Calculated properties

With a mean-field microkinetic model on rev-vdW-DF2 (worse than guessing on published processes), we obtain for Rh-on-Rh(211) thermal ALD (Rh(C5H4Et)(cod) → O3) (doses: 10 Pa for 2 s then 100 Pa for 10 s, with 5 s purges, cod: 1,5-cyclooctadiene) (remark: this model missed its lab check; depends on steps whose barriers are unknown; every site acts as a step edge in the model; the precursor already loosens a ligand as it lands; the model has no sink for the precursor's carbon, so any that stays limits growth; crowding rests on a rough rule; saturation is unsure, as dense layers rebuild the surface; self-limited growth) a net Rh growth per cycle (200 °C) of 1.4 atoms/nm², a net Rh growth per cycle (300 °C) of 1.7 atoms/nm² and a net Rh growth per cycle (400 °C) of 1.4 atoms/nm².